Computed values

PET-OMAD-S (machine-learned potential) gives CsCl-type CoGa (remark: without LO-TO splitting) a highest phonon wavenumber at q = 0 (without LO–TO splitting) of 237 cm⁻¹.
HSE06+D3(BJ) predicts that Sn$_4$ZrS$_9$Te (#156) (remark: without LO-TO splitting) has a highest phonon wavenumber at q = 0 (without LO–TO splitting) of 371 cm⁻¹.
DFT-r2SCAN gives ordered Si$_{0.5}$Sn$_{0.5}$ (#186) (+2% (0001) biaxial strain) a mean atomic volume of 28.1 Å³/atom.
BEEF-vdW predicts that ordered Sn$_{0.5}$Ge$_{0.125}$Si$_{0.375}$ (#160) (remark: doubtful) has a density of electronic states g(E) within roughly 0.2 eV on either side of the Fermi level of 0.184 states/eV per atom.
PET-OMat-S (machine-learned potential) predicts that W$_4$CuAl$_5$ (#123) (remark: without LO-TO splitting) has a highest phonon wavenumber at q = 0 (without LO–TO splitting) of 346 cm⁻¹.
DFT-r2SCAN predicts that InAu2Al (P4/mmm) has a mean atomic volume of 18.6 Å³/atom.
DFT-r2SCAN gives Ti$_4$AsSiN$_2$ (#187) a density of electronic states g(E) within roughly 0.2 eV on either side of the Fermi level of 0.447 states/eV per atom.
DFT-HSE06 gives CuV$_2$O$_6$ (#2) (+1% strain along [001], no Poisson relaxation) a magnetization M of 0.11 Bohr magnetons per atom.
optB88-vdW gives VIr2Rh (P4/mmm) a density of electronic states g(E) within roughly 0.2 eV on either side of the Fermi level of 0.572 states/eV per atom, an average band velocity magnitude at E$_F$ of 4.818 10⁵ m/s, a shear modulus (VRH average) of 194.3 GPa, a Young's modulus E in the Hill approximation of 479.5 GPa, an elastic constant C$_{11}$ of 501.6 GPa and an elastic constant C$_{12}$ of 193.9 GPa.
DFT-HSE06 predicts that La$_2$YGa (#123) (remark: without LO-TO splitting) has a highest phonon wavenumber at q = 0 (without LO–TO splitting) of 168 cm⁻¹.
rev-vdW-DF2 predicts that YLuInO2 (I4mm) has a theoretical band gap of 0.00 eV.
DFT-PBEsol predicts that BaPdF6 (Fm-3m) has a shear modulus (VRH average) of 14.80 GPa, a Young's modulus E in the Hill approximation of 39.95 GPa, an elastic constant C$_{11}$ of 110.4 GPa, an elastic constant C$_{12}$ of 11.22 GPa and an elastic constant C$_{44}$ of 4.50 GPa.